Formula & Space group & System & Functional & Remark & Result \\
\hline
lanthanum platinum germanide LaPtGe & I4₁md & r2SCAN structure & LAK + Boltzmann transport with a constant relaxation time & the same calculation in r2SCAN missed its lab check on Hall coefficients for a constant mean free path & ordinary Hall effect (OHE) coefficient in a weak a-axis magnetic field at 295 K (negative for electrons) 4.54 ×10⁻¹⁰ m³/C; normal Hall coefficient at 295 K in a weak magnetic field parallel to c (negative for n-type conduction) -0.006 ×10⁻¹⁰ m³/C; ordinary ⟨RH⟩ (295 K, B → 0, orientation average) 3.02 ×10⁻¹⁰ m³/C \\
B2 TiRh & Pm-3m & r2SCAN structure & r2SCAN + Boltzmann transport with a constant relaxation time & this method missed its lab check on Hall coefficients for a constant mean free path; the lattice has imaginary phonons at 295 K in one or more functionals & ordinary Hall effect (OHE) coefficient at 295 K (weak field, negative for electrons) -0.736 ×10⁻¹⁰ m³/C \\
B1 YAs & - & r2SCAN structure & r2SCAN + SOC + Boltzmann transport with a constant relaxation time & the same calculation in r2SCAN missed its lab check on Hall coefficients for a constant mean free path; the mean Hall coefficient's sign depends on the scattering that is assumed & ordinary Hall effect (OHE) coefficient at 295 K (weak field, negative for electrons) -30.0 ×10⁻¹⁰ m³/C \\
hcp Re & P6₃/mmc & r2SCAN structure & r2SCAN + Boltzmann transport with a constant relaxation time & this method missed its lab check on Hall coefficients for a constant mean free path; the lattice has imaginary phonons at 295 K in one or more functionals & ordinary Hall effect (OHE) coefficient in a weak a-axis magnetic field at 295 K (negative for electrons) 1.05 ×10⁻¹⁰ m³/C; normal Hall coefficient at 295 K in a weak magnetic field parallel to c (negative for n-type conduction) 2.17 ×10⁻¹⁰ m³/C; ordinary ⟨RH⟩ (295 K, B → 0, orientation average) 1.42 ×10⁻¹⁰ m³/C \\